We ran DFT (PBEsol) on Ti2TaCu6 in P6/mmm (at 4.5 GPa) and found that its V/N is 12.7 Å³ per atom.